Computed values

formula  symmetry  case  theory  surface energy [J m⁻²]
BiRhS  P213  (100) surface  r²SCAN+rVV10  1.1
antiperovskite Sc₃SnC  -  (110) surface plane  r2SCAN  1.8
Ta3Ru4Cu  Pmmm  (111) surface  r2SCAN  2.8
La7Nb3W4O30  R3  (10-10) surface  r2SCAN  0.7
Sc₂Co₃Cu  R3̄m  (011̄5) surface plane  r2SCAN  2.0
HgZn₄Se₅  R3m  (112̄0) surface plane  r²SCAN+rVV10  0.5
La4In2O  I4/mmm  (103) surface  PBEsol  0.9
Zn₂Sn₂SbP₃  C2  (001) surface plane  r²SCAN+rVV10  0.8
Ag₂ZnGeTe₄  I4̄  (110) surface plane  r2SCAN  0.4
Cs₂HgAsBr₆  Fm3̄m  (311) surface plane  r²SCAN+rVV10  0.2
dicalcium hexaborate  P2₁/c  (010) surface plane  r2SCAN  0.9
BiAlTeCl₄  I4̄  (101) surface plane, differently terminated  r²SCAN+rVV10  0.2